First-principles data

| Compound | Space group | Case | Functional | Remark | Relative energy E_rel (reference: Pmc21 ordering) [meV/atom] |
|---|---|---|---|---|---|
| Hg2SSe | Pmn21, orthorhombic | - | PBE+D3(BJ) | doubtful: it includes the strain energy of another functional's geometry | 0.921 |
| Cd2SSe | Pmn21 | - | PBE+D3(BJ) | - | 1.296 |
| PbSnS2 | P21/m, monoclinic | - | rSCAN | doubtful: it includes the strain energy of another functional's geometry | 18.11 |
| InGaAsP | P1, triclinic | - | PET-OMat-S (machine-learned potential) | - | 15.95 |
| PtNiSi2 | Pmn21, orthorhombic | 100% unlike-species pairs, Pm ordering | r2SCAN | doubtful: it includes the strain energy of another functional's geometry | 13.16 |
| MgZnO2 | Cm, monoclinic | - | PBEsol | - | 1.065 |